First-principles data

compound	system	theory	remark	E_des(etch product) [eV]
ZnF2(101)	reaction Zn(hfac)* + F* → Zn vacancy + ZnF(hfac)(g) at a top Zn atom (originally bonded to 5 F), 1.32 nm² cell	ωB97M-V//r2SCAN+rVV10	not checked against measurements	3.71